First-principles data

1. 2H-aluminum nitride, nitrogen vacancy complexed with an yttrium atom occupying an aluminum lattice site, charge -2, spin 1/2, about Cs symmetry, nucleus: N with 4 Al at 1.86 to 1.94 Å, 4.19 Å from the atom with the most spin, mean of 2 alike: r2SCAN on HSE06 geometries ¹⁴N nuclear quadrupole coupling constant -0.28 MHz, net unpaired spin inside the atomic Voronoi polyhedron 0.014 electrons